First-principles data

With r2SCAN, we obtain for the Sc-Pt compound Sc2Pt (#189) an interband ε2 at 3 eV of 10 and an interband ε2 at 5 eV of 11.

With r2SCAN, we obtain for the lutetium copper oxide Lu2Cu2O5 (#33) an O 2p electron count per atom (filled states) of 5.0 and a band center ε_2p − E_VBM of occupied O states of -3.28 eV.

Calculations on the Hf-Cu-Zn compound Hf6CuZn5 (#71) with r2SCAN yield a real part of the dielectric constant at a wavelength of 633 nm of 4.6 and an ε2 at 633 nm of 24.

With r2SCAN, we obtain for the Cr-Rh-Zn compound CrRh3Zn2 (#123) a shear modulus of 79.9 GPa, a Young's modulus of 212 GPa, a transverse contraction ratio of 0.32, a ρ_calc of 10.2 g/cm³, a bulk modulus under hydrostatic loading of 199 GPa and an AU of 1.6.

With r2SCAN+rVV10, we obtain for C5H5NO3SZn (#14) a me* (DOS) of 5.4 m₀, an electron effective density of states (Nc) at 300 K of 3.1e+20 cm^-3, an energy distance from the lowest conduction band to the next of 0.00 eV, an effective mass of a hole (m*h) of 4.6 m₀, a density-of-states mass md* for holes of 6.6 m₀ and a VB effective density of states at 300 K of 4.2e+20 cm^-3.

Calculations on the lanthanum platinum silicide La3Pt4Si4 (#71) with r2SCAN yield an elastic constant C11 of 198 GPa, an elastic constant C12 of 76.9 GPa, an elastic constant C13 of 113 GPa, an elastic constant C22 of 163 GPa, an elastic constant C23 of 100 GPa and an elastic constant C33 of 209 GPa.

Calculations on the V-Pd-Au compound V2Pd6Au (#69) with r2SCAN yield a volume per atom of 15.0 Å^3/atom.

Calculations on VCrMn (P4mm) with r2SCAN yield a plasma frequency of 3.24 eV, an rms Fermi velocity ⟨v_F²⟩^(1/2) of 3.32 ×10⁵ m/s, a resistivity–mean free path product (ρλ) of 19.6 ×10⁻¹⁶ Ω m², a lowest Drude plasma frequency of 2.65 eV, a largest principal value of ωp of 3.50 eV and a resistivity–mean free path product along the best axis of 16.8 ×10⁻¹⁶ Ω m².

Calculations on LuY3S4 (C2/m) with r2SCAN yield a luminous transmittance of a 10 nm thick film of 76 %, a hyperbolic spectral bandwidth Δ(ħω) of 0.00 eV and an absorptive part ε2 of the interband dielectric function averaged from 800 to 2500 nm of 5.2.

With r2SCAN+rVV10, we obtain for the cesium silver strontium chloride CsAgSrCl4 (#11) an energy offset between the first and second valence bands of 0.02 eV.

Calculations on the Li-Au-Tl compound Li4AuTl3 (#123) with r2SCAN yield a R at λ = 450 nm of 85 %, a R at λ = 550 nm of 80 %, a R at λ = 633 nm of 82 % and a R at λ = 650 nm of 84 %.

Calculations on the actinium silver oxide AcAg2O4 (#15) with r2SCAN yield a me* (DOS) of 3.4 m₀, an electron effective density of states (Nc) at 300 K of 1.6e+20 cm^-3, an energy separation to the next conduction band of the same spin of 0.13 eV, an effective mass of a hole (m*h) of 14 m₀, a density-of-states mass md* for holes of 14 m₀ and a VB effective density of states at 300 K of 1.4e+21 cm^-3.